With DFT-r2SCAN, we obtain for Mn2NiPt in P4/mmm, no. 123 a density of 11.31 g/cm^3, a formation energy ΔEcp relative to the most competing phases of -2 meV atom⁻¹, an E_coh per atom of 4.73 eV per atom and a density of states at the Fermi energy of 0.10 per eV per atom.
With r2SCAN+U, we obtain for Li2GeVO5 in P4/nmm a density of 3.78 g/cm^3 and a formation energy ΔEcp relative to the most competing phases of 0 meV atom⁻¹.
Calculations on Bi3Cs3O8 in P-3m1, no. 164 with r2SCAN+D3 yield a density of 6.45 g/cm^3 and a formation energy ΔEcp relative to the most competing phases of 98 meV atom⁻¹.
With r2SCAN+rVV10, we obtain for Na2CoBr4 in Cmmm a density of 3.75 g/cm^3 and an E_coh per atom of 3.12 eV per atom.
With r2SCAN+U, we obtain for Mn2O6V in P1, no. 1 a density of 4.84 g/cm^3 and a formation energy ΔEcp relative to the most competing phases of 66 meV atom⁻¹.
Calculations on Na5Fe3O8 in P43212 with r2SCAN+U yield a density of 3.93 g/cm^3.
With DFT-r2SCAN, we obtain for CsGaTe3Zn in C2221, no. 20 a density of 4.81 g/cm^3, a formation energy ΔEcp relative to the most competing phases of 71 meV atom⁻¹ and an E_coh per atom of 2.69 eV per atom.
Calculations on CeCs2I6 in Fm-3m, no. 225 with r2SCAN+rVV10 yield a density of 4.70 g/cm^3, a formation energy ΔEcp relative to the most competing phases of -12 meV atom⁻¹ and an E_coh per atom of 3.20 eV per atom.
Calculations on MnP (manganese phosphide) in Fm-3m, no. 225 with DFT-r2SCAN yield a density of 4.57 g/cm^3, an E_coh per atom of 3.77 eV per atom and a density of states at the Fermi energy of 0.336 per eV per atom. When MnP (Pnma) is measured, the density is 5.776 g/cm³ (X-ray).
With r2SCAN+D4, we obtain for CHONS in P-1, no. 2 a density of 1.94 g/cm^3 and a formation energy ΔEcp relative to the most competing phases of 386 meV atom⁻¹.
Calculations on LaTaO4 (lanthanum tantalate) in P2/c, no. 13 with DFT-r2SCAN yield a density of 7.69 g/cm^3, a formation energy ΔEcp relative to the most competing phases of -54 meV atom⁻¹ and an E_coh per atom of 7.39 eV per atom.
With DFT-r2SCAN, we obtain for F7K2Mg2Rb in I4/mmm, no. 139 a density of 3.36 g/cm^3, a formation energy ΔEcp relative to the most competing phases of 8 meV atom⁻¹ and an E_coh per atom of 4.46 eV per atom.
With DFT-r2SCAN, we obtain for HfPTa in Pnma, no. 62 a density of 13.01 g/cm^3, a formation energy ΔEcp relative to the most competing phases of -65 meV atom⁻¹, an E_coh per atom of 6.96 eV per atom and a density of states at the Fermi energy of 0.45 per eV per atom.
Calculations on V2Pt3 in I4/mmm with r2SCAN+D4 yield a density of 15.97 g/cm^3, a formation energy ΔEcp relative to the most competing phases of 20 meV atom⁻¹ and a density of states at the Fermi energy of 0.62 per eV per atom.
With DFT-PBE, we obtain for LaOsSi3 in I4mm a density of 7.44 g/cm^3, a formation energy ΔEcp relative to the most competing phases of -19 meV atom⁻¹, an E_coh per atom of 5.90 eV per atom and a density of states at the Fermi energy of 0.40 per eV per atom.
Calculations on FeMn2NbO6 in R3, no. 146 with r2SCAN+U yield a density of 5.27 g/cm^3.
With r2SCAN+rVV10, we obtain for Rb2S in Pnma a density of 3.30 g/cm^3 and an E_coh per atom of 2.81 eV per atom. As measured, Rb2S (Fm-3m) has a cohesive energy of 191.1 kcal/mol (experimental atomization energy per formula unit). As measured, Rb2S (cubic, Fm-3m) has a density of 2.91 g/cm³ (298 K).
With DFT-r2SCAN, we obtain for Li3Ni3NbO8 in C2/m a density of 4.86 g/cm^3, a formation energy ΔEcp relative to the most competing phases of 74 meV atom⁻¹ and an E_coh per atom of 5.04 eV per atom.
With r2SCAN+rVV10, we obtain for Ac3S3Sn in C2, no. 5 a density of 7.40 g/cm^3, a formation energy ΔEcp relative to the most competing phases of 33 meV atom⁻¹ and an E_coh per atom of 5.50 eV per atom.
With DFT-r2SCAN, we obtain for Li2PtO3 in C2/m a density of 7.67 g/cm^3, a formation energy ΔEcp relative to the most competing phases of -78 meV atom⁻¹ and an E_coh per atom of 4.39 eV per atom.
With DFT-PBE, we obtain for ZrCoSi2 in Cmcm a density of 5.81 g/cm^3, an E_coh per atom of 5.81 eV per atom and a density of states at the Fermi energy of 0.45 per eV per atom.
With r2SCAN+rVV10, we obtain for CsO3RbTe in P-3m1, no. 164 a density of 4.63 g/cm^3, a formation energy ΔEcp relative to the most competing phases of -7 meV atom⁻¹ and an E_coh per atom of 3.78 eV per atom.
With DFT-r2SCAN, we obtain for B2Mg3N4 in P2/c, no. 13 a density of 1.93 g/cm^3, a formation energy ΔEcp relative to the most competing phases of 40 meV atom⁻¹ and an E_coh per atom of 5.16 eV per atom.
Calculations on Cs3NbTe4 in P-421c, no. 114 with DFT-r2SCAN yield a density of 4.19 g/cm^3 and a formation energy ΔEcp relative to the most competing phases of -69 meV atom⁻¹.